Simulation summary

We ran r2SCAN on monoclinic hafnium oxide (HfO2) [No. 14] (baddeleyite structure, a < b < c, β = 100°, (011)[-100] shear, all other stress components relaxed) and found that its Hf-O bond length (most elongated bond of this type) under a shear strain of 15.8% is 2.228 Å and its Hf-O bond length (most elongated bond of this type) under a shear strain of 17.5% is 2.340 Å.